DFT results

formula & system & theory & remark & result \\
\hline
interstitial hydrogen in amorphous InGaZnO4 quenched at 270 K/ps & realization no. 6 of the 168-atom cell, electron chemical potential at the CBM, atomic reference ½H2 & HISS & a learned potential made the glass; not checked against measurements & formation energy at the most stable site in charge state +1 -1.15 eV \\
H interstitial in amorphous SnO2 & realization no. 3 of the 156-atom cell, electron chemical potential at the CBM, atomic reference ½H2 & HSE06 (relaxed in HSE06) & a learned potential made the glass; not checked against measurements; includes a lasting rearrangement of the glass & formation energy E_f at the most favorable site for OH with two neighboring trapped electrons at charge -1 -0.05 eV \\
an O vacancy in amorphous In-Zn oxide (In:Zn = 1:1) & 162-atom sample no. 3, Fermi level at the conduction band minimum, against ½O2 & HSE06 (relaxed in HSE06) & a learned potential made the glass; not checked against measurements & formation energy at the most stable site in charge state 0 2.23 eV \\
a-In-Sn-O (In:Sn = 9:1) containing an H_i defect & realization no. 3 of the 153-atom cell, electron chemical potential at the CBM, atomic reference ½H2 & HSE06 & a learned potential made the glass; not checked against measurements; includes a lasting rearrangement of the glass & formation energy E_f at the most favorable site for OH with two neighboring trapped electrons at charge -1 0.74 eV \\
interstitial hydrogen in amorphous indium silicon zinc oxide (In:Si:Zn = 3:1:2) & realization no. 3 of the 145-atom cell, electron chemical potential at the CBM, atomic reference ½H2 & DD-PBE0 & a learned potential made the glass; not checked against measurements & formation energy at the most stable site in charge state +1 -0.49 eV; minimum formation energy across sites in the -1 charge state, excluding non-hydride configurations at -1 -0.26 eV; formation energy E_f at the most favorable site for OH with two neighboring trapped electrons at charge -1 -0.71 eV \\
a-In-Ge-O (In:Ge = 5:1) containing an H_i defect & realization no. 2 of the 155-atom cell, electron chemical potential at the CBM, atomic reference ½H2 & HISS & a learned potential made the glass; not checked against measurements; corrected for the glass's own relaxation & formation energy at the most stable site in charge state +1 -1.59 eV \\
interstitial hydrogen in amorphous indium gallium zinc oxide (In:Ga:Zn = 4:1:1) & realization no. 5 of the 174-atom cell, electron chemical potential at the CBM, atomic reference ½H2 & HISS & a learned potential made the glass; not checked against measurements; includes a lasting rearrangement of the glass & formation energy E_f at the most favorable site for OH with two neighboring trapped electrons at charge -1 0.07 eV \\
interstitial hydrogen in amorphous indium tin zinc oxide (In:Sn:Zn = 3:1:2) & realization no. 3 of the 145-atom cell, electron chemical potential at the CBM, atomic reference ½H2 & DD-PBE0 & a learned potential made the glass; not checked against measurements & formation energy at the most stable site in charge state +1 -1.04 eV; minimum formation energy across sites in the -1 charge state, excluding non-hydride configurations at -1 0.89 eV; formation energy E_f at the most favorable site for OH with two neighboring trapped electrons at charge -1 -0.07 eV \\
interstitial hydrogen in amorphous indium tungsten zinc oxide (In:W:Zn = 3:1:2) & realization no. 3 of the 155-atom cell, electron chemical potential at the CBM, atomic reference ½H2 & DD-PBE0 & a learned potential made the glass; not checked against measurements & formation energy at the most stable site in charge state +1 -0.47 eV; minimum formation energy across sites in the -1 charge state, excluding non-hydride configurations at -1 -0.14 eV \\
a-Ga-Zn-O (Ga:Zn = 2:1) containing an H_i defect & realization no. 4 of the 168-atom cell, electron chemical potential at the CBM, atomic reference ½H2 & DD-PBE0 & a learned potential made the glass; not checked against measurements & formation energy at the most stable site in charge state +1 0.03 eV \\